Simulation summary

Cu2InBS4 (I-4) by DFT (LDA) => computed energy gap 1.11 eV
Ba2HfS4 (I4/mmm), (001) plane strained biaxially by -2.25% by DFT-PBEsol => minimum optical phonon frequency ω_min at the Γ point (imaginary modes negative) -38.59 cm-1